Simulation summary

Zr2Zn3Al3 (space group Pmmm) by PBEsol → softest optical mode frequency at q = 0 (negative if unstable) 117.7 cm^-1
Li$_9$NSe$_3$ (space group Pm-3m, cubic) by MACE-MPA-0+D3(BJ) (machine-learned potential) → softest optical mode frequency at q = 0 (negative if unstable) 133.7 cm^-1
Sr2In6Ga (space group P-3m1) by PBEsol → softest optical mode frequency at q = 0 (negative if unstable) 31.20 cm^-1
GdRuGe2 (space group P21/m) by MACE-MPA-0 (machine-learned potential) → softest optical mode frequency at q = 0 (negative if unstable) 53.94 cm^-1
ScTaN$_2$O (space group P4mm, tetragonal) by SevenNet-l3i5+D3(BJ) (machine-learned potential) → softest optical mode frequency at q = 0 (negative if unstable) 83.00 cm^-1
SnTe2 (space group P-3m1) by rev-vdW-DF2 → softest optical mode frequency at q = 0 (negative if unstable) 99.87 cm^-1
Ba2 Cd1 O6 W1 (space group Fm-3m), fixed Ba2MnWO6 cell by MACE-MPA-0 (machine-learned potential) → softest optical mode frequency at q = 0 (negative if unstable) -112.8 cm^-1
BaSrCa$_2$P$_2$O (space group I4mm, tetragonal) by PBEsol → softest optical mode frequency at q = 0 (negative if unstable) 80.62 cm^-1